At the PBEsol level, hexagonal WC in P-6m2 (at 5 GPa) shows a c-axis resistivity–mean free path product of 27.38 10⁻¹⁶ Ω m².
According to PBEsol, α-Ca ((001) biaxial strain, ε = -3%) has an electrical resistivity at 300 K of 11.5 μΩ·cm. In experiments on unstrained Ca (Fm-3m), the resistivity is 3.42 μΩ cm (under normal conditions).
According to PBEsol, MgGeAs2 in No. 166 has a density of states within about 0.2 eV of the Fermi energy of 0.539 states/eV per atom and a mean Fermi velocity ⟨vF⟩ of 6.462 10⁵ m/s.
At the r2SCAN level, bcc K ((110) biaxial strain, ε = -2.4%) shows a λe-ph of 0.093 and an electron mean free path λ (300 K) of 74.67 nm. As measured, unstrained K (Im-3m) has an electron–phonon coupling constant of 0.11 (point-contact (transport-like) lambda, free-electron model, point-contact spectroscopy).